First-principles data

GGA-PBEsol gives Pd3Pt2AuIn6 in Immm a mean interatomic distance between gold and its 8 nearest neighbouring atoms of 2.884 Å.
r²SCAN predicts that Ca2PtAu5Al4 in Cmmm has a mean interatomic distance between gold and its 8 nearest neighbouring atoms of 2.743 Å.